At the r²SCAN level, Ca₄GeTe₂S₃ in C2, no. 5 (uniaxial strain ε = -0.8% along [100]) shows a volume of 26.7 Å³/atom.

According to SevenNet-l3i5 (machine-learned potential), Cs3NaTe4 in Immm has a formation energy of -0.85 eV/atom.

At the GGA-PBEsol level, LaTlS₂ in R3̄m, no. 166 (cell parameters taken from LaTlSe₂) shows a calculated band gap of 2.05 eV.

At the M06-SX level, MnPdSeS₃ in Cm, no. 8 (uniaxial strain ε = -0.8% along [010]) shows a magnetic moment of 0.50 μB/atom.

According to r²SCAN, VNiAs in Pnma, no. 62 has a volume of 12.8 Å³/atom.

At the r²SCAN level, RuIr₄Ni in Amm2, no. 38 (cell parameters taken from RuCo₄Ni) shows a density of states within about 0.2 eV of the Fermi level of 0.937 states/eV per atom.

At the HSE level, Ba2VO3H in Immm (at 12 GPa) (remark: doubtful: the result may have an error that comes from the set-up or the analysis) shows a largest spin moment on one atom of 1.472 μB.

According to LAK, RhPdIn₂ in Fm3̄m, no. 225 has a calculated band gap of 0.00 eV.

At the GGA-PBEsol level, wurtzite GaAs (shear strain of +5.4% between the [0001] and [11̄00] directions) shows an onset of strong absorption (10 per μm) of 1.928 eV, a reflectance at 589 nm of 40.47 %, a refractive index at 589 nm of 4.374, an extinction coefficient at 589 nm of 0.715, a refractive index at 193 nm of 1.004 and an extinction coefficient at 193 nm of 2.539. In the lab, unstrained GaAs (F-43m) shows a refractive index of 3.4 (at 1360 nm).

At the PET-OMat-S (machine-learned potential) level, Mn₃VRh₄ in Im3̄m, no. 229 (remark: without LO-TO splitting) shows a highest zone-center phonon of 250 cm-1.

According to PBEsol+SOC, Ti₂CoVSi₂ in R3m, no. 160 has a magnetic moment of 0.25 μB/atom.

At the PET-MAD-S 1.6 (machine-learned potential) level, LiAgPb₂Te₂F₂ in P4̄m2, no. 115 shows a volume of 22.5 Å³/atom.